Computed values

YSn2 [Cmcm] was studied in PBEsol + spin-orbit coupling, where its superconducting gap equals 0.043 meV, its London penetration depth equals 48 nm, its coherence length equals 2500 nm, its Sommerfeld coefficient with phonon enhancement equals 4.5 mJ/(K² mol of formula units), its states of both spins at Fermi level equals 0.45 per eV per atom and its plasma energy equals 4.9 eV.